PET-OMat-S (machine-learned potential) run on Ba2SrTeS2 in Cm finished: G_Hill = 21.14 GPa, Hill-averaged Young's modulus = 53.06 GPa, maximum zone-centre vibrational frequency of the computational cell = 209.5 cm^-1, mixing enthalpy with respect to P-3m1 Ba2SrS3 and P-3m1 Ba2SrTe3 = 48.97 meV atom⁻¹, Poisson's ratio (Voigt–Reuss–Hill average) = 0.255, isotropic aggregate VP = 3.837 km s⁻¹
MACE-MPA-0 (machine-learned potential) run on Ti3HfCN3 in I4mm finished: G_Hill = 186.2 GPa, Hill-averaged Young's modulus = 456.7 GPa, elastic constant C11 = 567.5 GPa, elastic constant C12 = 139.1 GPa, elastic constant C13 = 138.4 GPa, elastic constant C33 = 538.1 GPa
MACE-MPA-0 (machine-learned potential) run on Sr2ScNbO6 in Fm-3m finished: G_Hill = 86.04 GPa, Hill-averaged Young's modulus = 215.6 GPa, elastic constant C11 = 281.6 GPa, elastic constant C12 = 77.10 GPa, elastic constant C44 = 76.66 GPa, Poisson's ratio (Voigt–Reuss–Hill average) = 0.253
MACE-MPA-0 (machine-learned potential) run on Ta2NbW3 in Cmmm finished: G_Hill = 93.60 GPa, Hill-averaged Young's modulus = 253.7 GPa, Poisson's ratio (Voigt–Reuss–Hill average) = 0.355, isotropic aggregate VP = 5.046 km s⁻¹, transverse wave speed cT in a polycrystalline solid = 2.390 km s⁻¹, θD^el = 311.4 K
MACE-MPA-0 (machine-learned potential) run on CaLaIr in I4mm finished: G_Hill = 15.46 GPa, Hill-averaged Young's modulus = 40.64 GPa, elastic constant C11 = 76.72 GPa, elastic constant C12 = 34.11 GPa, elastic constant C13 = 16.10 GPa, elastic constant C33 = 53.42 GPa
GFN1-xTB (tight binding) run on Al3PAs2 in P3m1 finished: G_Hill = 31.04 GPa, Hill-averaged Young's modulus = 80.88 GPa, elastic constant C11 = 117.8 GPa, elastic constant C12 = 47.85 GPa, elastic constant C13 = 39.34 GPa, elastic constant C33 = 126.0 GPa
MACE-MPA-0 (machine-learned potential) run on Ti2Pd3Ag in P4mm finished: G_Hill = 46.19 GPa, Hill-averaged Young's modulus = 125.2 GPa, elastic constant C11 = 170.8 GPa, elastic constant C12 = 151.2 GPa, elastic constant C13 = 105.8 GPa, elastic constant C33 = 229.9 GPa
PBEsol run on CsKYInCl6 in R3 finished: G_Hill = 4.39 GPa, Hill-averaged Young's modulus = 12.09 GPa, elastic constant C11 = 28.66 GPa, elastic constant C12 = 17.92 GPa, elastic constant C13 = 12.08 GPa
PBEsol run on Sn6S5Se in C2/m finished: G_Hill = 31.35 GPa, Hill-averaged Young's modulus = 80.04 GPa, Poisson's ratio (Voigt–Reuss–Hill average) = 0.277, isotropic aggregate VP = 4.312 km s⁻¹, transverse wave speed cT in a polycrystalline solid = 2.396 km s⁻¹, θD^el = 275.0 K
PBEsol run on Ba4Sn3O10 in I4/mmm finished: G_Hill = 73.17 GPa, Hill-averaged Young's modulus = 184.9 GPa, elastic constant C11 = 242.5 GPa, elastic constant C12 = 70.10 GPa, elastic constant C13 = 77.76 GPa
PET-OMat-S (machine-learned potential) run on Mn2Co2HfZrSi4 in C222 finished: G_Hill = 72.71 GPa, Hill-averaged Young's modulus = 191.4 GPa, maximum zone-centre vibrational frequency of the computational cell = 478.8 cm^-1, Poisson's ratio (Voigt–Reuss–Hill average) = 0.317, isotropic aggregate VP = 6.091 km s⁻¹, transverse wave speed cT in a polycrystalline solid = 3.156 km s⁻¹
PET-MAD-S 1.6 (machine-learned potential) run on Na2CdThTe4 in P2/m finished: G_Hill = 13.70 GPa, Hill-averaged Young's modulus = 35.52 GPa, Poisson's ratio (Voigt–Reuss–Hill average) = 0.296, isotropic aggregate VP = 2.843 km s⁻¹, transverse wave speed cT in a polycrystalline solid = 1.530 km s⁻¹, θD^el = 160.3 K
PET-MAD-S 1.6 (machine-learned potential) run on Ga5P2As2Sb in R3m finished: G_Hill = 40.76 GPa, Hill-averaged Young's modulus = 101.0 GPa, elastic constant C11 = 123.3 GPa, elastic constant C12 = 37.48 GPa, elastic constant C13 = 30.32 GPa, elastic constant C33 = 139.0 GPa
SevenNet-l3i5 (machine-learned potential) run on Ba2Mg2Te3Se in Pm finished: G_Hill = 13.08 GPa, Hill-averaged Young's modulus = 35.18 GPa, maximum zone-centre vibrational frequency of the computational cell = 203.2 cm^-1, mixing enthalpy with respect to R3m BaMgTe2 and R3m BaMgSe2 = 5.788 meV atom⁻¹, Poisson's ratio (Voigt–Reuss–Hill average) = 0.345, isotropic aggregate VP = 3.342 km s⁻¹
PBEsol run on KYF4 in P4/mmm finished: G_Hill = 36.38 GPa, Hill-averaged Young's modulus = 92.80 GPa, elastic constant C11 = 145.4 GPa, elastic constant C12 = 55.15 GPa, elastic constant C13 = 32.47 GPa
SevenNet-0 (machine-learned potential) run on Ba2N2H in C2/c finished: G_Hill = 12.42 GPa, Hill-averaged Young's modulus = 33.35 GPa, Poisson's ratio (Voigt–Reuss–Hill average) = 0.343, isotropic aggregate VP = 3.358 km s⁻¹, transverse wave speed cT in a polycrystalline solid = 1.642 km s⁻¹, θD^el = 196.3 K
SevenNet-0 (machine-learned potential) run on InB3N4 in P-43m finished: G_Hill = 90.46 GPa, Hill-averaged Young's modulus = 248.1 GPa, elastic constant C11 = 425.6 GPa, elastic constant C12 = 268.2 GPa, elastic constant C44 = 99.30 GPa, Poisson's ratio (Voigt–Reuss–Hill average) = 0.371
HSE06 run on Na2Zn2GeSn in P-6m2 finished: G_Hill = 27.70 GPa, Hill-averaged Young's modulus = 66.74 GPa, elastic constant C11 = 110.6 GPa, elastic constant C12 = 23.07 GPa, elastic constant C13 = 16.47 GPa, elastic constant C33 = 42.34 GPa
PBEsol run on PbCd5Te5S in R3 finished: G_Hill = 9.30 GPa, Hill-averaged Young's modulus = 25.75 GPa, elastic constant C11 = 48.75 GPa, elastic constant C12 = 36.13 GPa, elastic constant C13 = 26.49 GPa, elastic constant C33 = 60.65 GPa
PET-OMAD-S (machine-learned potential) run on ZrSiN2O in Cc finished: G_Hill = 49.54 GPa, Hill-averaged Young's modulus = 133.7 GPa, Poisson's ratio (Voigt–Reuss–Hill average) = 0.350, isotropic aggregate VP = 7.785 km s⁻¹, transverse wave speed cT in a polycrystalline solid = 3.741 km s⁻¹, θD^el = 504.2 K
PET-OMAD-S (machine-learned potential) run on K2NbAsO6 in Fm-3m finished: G_Hill = 129.0 GPa, Hill-averaged Young's modulus = 310.9 GPa, elastic constant C11 = 376.0 GPa, elastic constant C12 = 75.49 GPa, elastic constant C44 = 116.5 GPa, Poisson's ratio (Voigt–Reuss–Hill average) = 0.205
rVV10 run on ZrNb2TaS8 in P3m1 finished: G_Hill = 19.65 GPa, Hill-averaged Young's modulus = 51.93 GPa, elastic constant C11 = 158.7 GPa, elastic constant C12 = 60.72 GPa, elastic constant C13 = 13.55 GPa, elastic constant C33 = 44.80 GPa
PET-OMAD-S (machine-learned potential) run on Pd2SSe in P-4m2 finished: G_Hill = 12.48 GPa, Hill-averaged Young's modulus = 35.83 GPa, elastic constant C11 = 116.8 GPa, elastic constant C12 = 49.88 GPa, elastic constant C13 = 104.4 GPa, elastic constant C33 = 208.3 GPa
PET-OMAD-S (machine-learned potential) run on LaAgMgGa4 in P4/mmm finished: G_Hill = 32.12 GPa, Hill-averaged Young's modulus = 82.13 GPa, elastic constant C11 = 104.2 GPa, elastic constant C12 = 23.46 GPa, elastic constant C13 = 45.24 GPa, elastic constant C33 = 131.9 GPa
MACE-MPA-0 (machine-learned potential) run on CdMnS2 in Pmm2 (remark: not the ground state) finished: G_Hill = 12.43 GPa, Hill-averaged Young's modulus = 34.30 GPa, Poisson's ratio (Voigt–Reuss–Hill average) = 0.380, isotropic aggregate VP = 4.014 km s⁻¹, transverse wave speed cT in a polycrystalline solid = 1.766 km s⁻¹, θD^el = 205.4 K
Stillinger-Weber (force field) run on ordered Zn0.6Hg0.4Te in R3m finished: G_Hill = 17.75 GPa, Hill-averaged Young's modulus = 47.48 GPa, elastic constant C11 = 79.31 GPa, elastic constant C12 = 38.49 GPa, elastic constant C13 = 33.38 GPa, elastic constant C33 = 71.48 GPa
SevenNet-0+D3(BJ) (machine-learned potential) run on SrLa2O2F4 in I4/mmm (remark: doubtful: the cell is unstable against strain in DFT) finished: G_Hill = 37.12 GPa, Hill-averaged Young's modulus = 98.53 GPa, elastic constant C11 = 148.5 GPa, elastic constant C12 = 30.61 GPa, elastic constant C13 = 85.43 GPa, elastic constant C33 = 204.2 GPa
PBEsol run on Na2CoSnO4 in P2/m finished: G_Hill = 59.28 GPa, Hill-averaged Young's modulus = 149.5 GPa, largest local spin magnetic moment μ_spin = 2.537 μB, Poisson's ratio (Voigt–Reuss–Hill average) = 0.261, isotropic aggregate VP = 5.905 km s⁻¹, transverse wave speed cT in a polycrystalline solid = 3.358 km s⁻¹
PET-MAD-S 1.6 (machine-learned potential) run on Ti2Ir2RhPt3 in Fmmm finished: G_Hill = 154.7 GPa, Hill-averaged Young's modulus = 382.7 GPa, maximum zone-centre vibrational frequency of the computational cell = 231.5 cm^-1, mixing enthalpy with respect to P4/mmm TiIrPt2 and P4/mmm TiIrRh2 = -18.64 meV atom⁻¹, Poisson's ratio (Voigt–Reuss–Hill average) = 0.237, isotropic aggregate VP = 5.187 km s⁻¹
PET-OMat-S (machine-learned potential) run on Ga2In2N3As in Cm finished: G_Hill = 42.06 GPa, Hill-averaged Young's modulus = 108.9 GPa, Poisson's ratio (Voigt–Reuss–Hill average) = 0.295, HV (empirical estimate) = 6.351 GPa, isotropic aggregate VP = 4.869 km s⁻¹, transverse wave speed cT in a polycrystalline solid = 2.627 km s⁻¹
MACE-MPA-0 (machine-learned potential) run on La2HfZrO7 in Cm finished: G_Hill = 24.00 GPa, Hill-averaged Young's modulus = 66.28 GPa, maximum zone-centre vibrational frequency of the computational cell = 704.0 cm^-1, mixing enthalpy with respect to C2/m La2Zr2O7 and C2/m La2Hf2O7 = -0.878 meV atom⁻¹, Poisson's ratio (Voigt–Reuss–Hill average) = 0.381, isotropic aggregate VP = 4.817 km s⁻¹
PBEsol run on TiMnRhGe in F-43m finished: G_Hill = 107.7 GPa, Hill-averaged Young's modulus = 279.0 GPa, elastic constant C11 = 376.6 GPa, elastic constant C12 = 152.9 GPa, elastic constant C44 = 105.0 GPa